First-principles data

formula  system  theory  r(Si–H) for the bond being broken [Å]  Mayer bond index of the breaking Si···H bond  r_Si–Si (bond being formed) [Å]  Mayer bond order of the forming Si-Si bond  forming Si–H bond length [Å]  forming-bond Si-H Mayer BO
activated complex of the insertion SiH(CH3)3(g) + SiF2(g) → CH3Si(CH3)2SiHF2(g)  on the singlet potential energy surface  ωB97X-D3(BJ)  1.79  0.37  2.39  0.80  1.69  0.55